Simulation summary

CdHg$_4$Se$_2$S$_3$ [C2]
functional: BEEF-vdW
alloy formation enthalpy from the I-4 parent compounds CdHg$_4$Se$_5$ and CdHg$_4$S$_5$: 4.673 meV atom⁻¹